compound & space group & method & remark & magnetic moment [μB per atom] \\
\hline
orthorhombic PtRb2Se2 & Immm & vdW-DF-cx & - & 0.00 \\
cubic Ir2P & Fm-3m & DFT (r2SCAN) & - & 0.00 \\
orthorhombic ZrSrO3 & Cmcm & DFT (r2SCAN) & - & 0.00 \\
rhombohedral HfEuO3 & R-3c & DFT (PBE) & - & 0.00 \\
cubic ZnTi6Ge & Pm-3 & DFT (r2SCAN) & the magnetic order is undecided & 0.00 \\
orthorhombic Cs2S2 & Immm & DFT (r2SCAN) & - & 0.00 \\
V7O3 & C2/m & DFT (r2SCAN) & - & 0.00 \\
cubic Os3Zr & Pm-3m & DFT (r2SCAN) & - & 0.00 \\